At the HSE06 level, AlB$_4$Sb$_5$ (R3m) shows a calculated VBM–CBM gap of 0.0 eV.

According to LDA (VWN), intermetallic YAgNi (Imma) has a density of states within about 0.2 eV of the Fermi energy of 0.681 states/eV per atom.

According to GFN1-xTB (tight binding), Al$_3$In$_3$NP$_5$ (P3m1) (uniaxially strained by +1.5% along [1$\bar{1}$00]) (remark: without LO-TO splitting) has a highest-frequency Γ mode without LO–TO splitting of 435 cm^-1.

At the r2SCAN level, Ti$_3$HfC$_2$As$_2$ (P3m1) shows a phonon-limited basal-plane resistivity at 300 K of 47.23 μΩ·cm, a c-axis resistivity due to electron-phonon scattering at 300 K of 59.57 μΩ·cm, a total EPC strength λ of 0.750 and an electron mean free path at 300 K of 2.658 nm.